{"formula": "AsSbSeTe2", "case": "free-standing 2D crystal", "xc": "hybrid DFT (HSE06)", "electron affinity [eV]": 4.2}
{"formula": "β-GaSe", "sg": "P63/mmc", "experimental value": "band gap = 2.09 eV (hexagonal)", "xc": "r2SCAN0", "theoretical band gap E_g [eV]": 2.7}
{"formula": "LaYCu2Sb4", "sg": "P4mm", "xc": "DFT (r2SCAN)", "average volume per atom [Å³ per atom]": 24}
{"formula": "BaZrAl8", "sg": "C2/m", "case": "+1.2% uniaxial strain parallel to [010]", "xc": "DFT (r2SCAN)", "remark": "doubtful", "strain energy per atom [meV/atom]": 0.958}
{"formula": "Bi4Sb2Te9", "case": "sheet", "xc": "PBE+D3", "remark": "doubtful", "electron affinity [eV]": 4.3}
{"formula": "PbZrO3", "sg": "Amm2", "xc": "DFT (PBEsol)", "average electron effective mass [m0]": 0.34}
{"formula": "ScTeCl", "case": "free-standing 2D crystal, ε = +2% along the shortest lattice translation, zero transverse strain", "xc": "PW91", "IP [eV]": 7.0}
{"formula": "InP", "case": "sheared by +1.2% between the [110] and [001] axes", "xc": "PET-OMAD-S (machine-learned potential)", "min. optical phonon freq. at Γ (imag. as negative) [cm-1]": 294.2}
{"formula": "FePS3", "sg": "C2/m", "case": "(001)-plane biaxial strain: -2.4%", "xc": "DFT-LDA", "remark": "not the ground state; doubtful: the gap is so narrow that the bands may be crossed or inverted", "theoretical minimum direct band gap [eV]": 0.162}
{"formula": "spinel Co3Se4", "sg": "Fd-3m", "xc": "DFT (PBE)", "remark": "doubtful", "spin polarization near E_F [%]": -4.14, "highest spin magnetic moment among all atomic sites [Bohr magnetons]": 0.165}
{"formula": "CsCu3S2", "sg": "P-3m1", "case": "-3% uniaxial strain along [1-100]", "xc": "hybrid DFT (HSE06)", "theoretical minimum direct band gap [eV]": 2.586}
{"formula": "HfZrSe4", "case": "sheet", "xc": "HSE06@PBE", "theoretical minimum direct band gap [eV]": 1.260}